Relaxed structures from a DFT study of a free-standing (-111) film of 6 cation layers cut from monoclinic (P21/c) HfO2; bare, doped with 1 Mg for Hf and 1 O vacancy per 44 Å² cell

They can include metastable forms, forms that only their symmetry keeps from distorting, and reference structures, such as a clean host or a free molecule. Many lattices were held, and may come from another functional. Learned potentials proposed many of the starting structures, and made any amorphous part.

A film (23 Hf, 1 Mg and 47 O atoms), relaxed in r2SCAN+rVV10:
71
Lattice="6.6928 0 0 3.2212 6.5086 0 0 0 31.8" pbc="T T F"
O 8.488 4.341 7.011
O 5.528 3.499 7.455
O 0.302 0.166 7.573
Hf 3.547 4.45 7.906
O 3.386 2.348 7.967
Hf 5.371 1.559 8.181
O 7.218 6.484 8.153
Hf 7.133 4.432 8.44
Hf 2.081 0.852 8.469
O 7.322 2.294 8.967
O 5.141 5.378 9.164
O 2.352 4.576 9.5
O 5.131 1.82 10.145
O 2.365 1.116 10.522
O 6.876 4.21 10.746
Hf 7.075 2.044 11.068
O 0.204 0.007 11.234
Hf 5.365 5.578 11.289
Hf 8.819 4.944 11.49
O 4.055 4.038 11.58
Hf 3.858 2.028 11.769
O 7.325 6.359 12.065
O 1.897 2.921 12.276
O 5.774 2.2 12.635
O 5.166 5.939 13.31
O 9.055 5.184 13.684
O 3.629 1.787 13.893
Hf 7.085 6.104 14.193
O 6.9 4.09 14.427
Hf 2.133 3.185 14.475
O 0.819 1.622 14.689
Hf 5.595 2.525 14.659
Hf 3.872 6.109 14.88
O 4.097 3.924 15.234
O 5.361 0.513 15.419
O 5.787 6.331 15.757
O 1.958 3.418 16.488
O 5.825 2.747 16.86
O 3.648 5.852 17.02
Hf 3.834 3.669 17.41
Hf 5.621 0.739 17.593
O 3.704 1.651 17.733
O 7.495 5.68 17.735
Hf 2.383 0.067 17.764
Hf 7.389 3.679 18.083
O 0.879 1.478 18.368
O 5.365 4.579 18.628
O 2.552 3.977 18.937
O 5.515 0.743 19.654
O 2.524 0.235 19.938
O 7.094 3.336 20.194
Hf 0.682 1.217 20.508
Hf 5.621 4.697 20.745
O 4.214 3.254 20.902
Hf 4.096 1.263 21.031
Mg 2.29 4.069 20.951
O 7.39 5.674 21.545
O 3.989 5.779 21.654
O 2.114 1.973 21.783
O 6.065 1.6 22
O 5.826 4.181 22.994
O 4 1.14 23.148
O 2.121 4.187 23.106
Hf 7.314 5.63 23.529
Hf 3.935 5.225 23.644
Hf 2.356 2.229 23.797
Hf 5.675 2.208 23.834
O 5.434 6.452 24.289
O 9.105 6.456 24.322
O 3.994 3.264 24.588
O 7.364 2.452 24.789

A film (23 Hf, 1 Mg and 47 O atoms), relaxed in r2SCAN+rVV10:
71
Lattice="6.6928 0 0 3.2212 6.5086 0 0 0 32" pbc="T T F"
O 8.499 4.371 7.015
O 5.539 3.532 7.458
O 0.314 0.199 7.571
Hf 3.557 4.485 7.91
O 3.397 2.384 7.983
O 4.004 0.009 8.142
Hf 5.382 1.592 8.18
Hf 7.143 4.467 8.443
Hf 2.092 0.882 8.471
O 7.334 2.327 8.968
O 5.152 5.412 9.169
O 2.359 4.624 9.502
O 5.145 1.838 10.145
O 2.377 1.144 10.525
O 6.887 4.243 10.747
Hf 7.088 2.075 11.066
O 0.219 0.04 11.253
Hf 5.376 5.607 11.3
Hf 8.83 4.977 11.494
O 4.063 4.066 11.571
Hf 3.869 2.058 11.767
O 7.336 6.388 12.079
O 1.907 2.954 12.274
O 5.783 2.246 12.625
O 5.182 5.939 13.326
O 9.067 5.206 13.693
O 3.644 1.813 13.889
Hf 7.097 6.128 14.211
Hf 2.144 3.209 14.473
O 6.915 4.116 14.472
O 0.828 1.642 14.647
Hf 5.611 2.531 14.646
Hf 3.879 6.14 14.895
O 4.12 3.941 15.238
O 5.376 0.539 15.432
O 5.796 6.406 15.769
O 1.993 3.396 16.489
O 5.814 2.732 16.841
O 3.653 5.852 17.019
Hf 3.88 3.667 17.37
Hf 5.667 0.742 17.672
O 7.519 5.7 17.728
Hf 2.38 0.089 17.781
O 3.749 1.682 17.939
Hf 7.348 3.672 18.038
O 0.92 1.523 18.306
O 5.381 4.582 18.547
O 2.552 4.089 18.897
O 5.635 0.738 19.755
O 2.538 0.113 19.943
O 7.124 3.45 20.155
Mg 0.764 1.187 20.424
O 4.275 3.211 20.605
Hf 4.018 1.204 20.798
Hf 5.62 4.695 20.758
Hf 2.344 4.112 20.901
O 3.799 5.71 21.395
O 2.174 2.155 21.496
O 7.431 5.544 21.68
O 4.279 1.516 22.74
O 5.482 4.162 22.943
O 7.178 1.283 23.117
O 2.515 4.18 23.063
Hf 3.851 5.801 23.443
Hf 2.394 2.152 23.663
Hf 7.322 5.206 23.75
Hf 5.584 2.311 24.049
O 5.694 6.488 24.153
O 8.828 6.358 24.484
O 7.335 3.362 24.636
O 3.873 2.607 24.985
